Calculated properties

Crystal	Space group	Method	Absorption threshold for vertical transitions at α = 1 μm⁻¹ [eV]	Calculated onset energy in excess of the band gap Eg [eV]	Absorption threshold for vertical transitions at α = 10 μm⁻¹ [eV]	Absorption coefficient at 589 nm from direct transitions [per μm]	η_max of an ideal 0.5 μm thick solar cell (direct transitions only) [%]
LiGeBS4	I-4	r2SCAN shifted to the HSE06 gap	4.13	0.45	4.27	0.00	0.0